At the HSE03 level, ZnCd2MgS4 [#160] shows a mean electron mass of 0.19 electron masses. According to HISS+SOC, ordered Cs2Te0.5Se0.5 [#123] has a mean electron mass of 0.34 electron masses.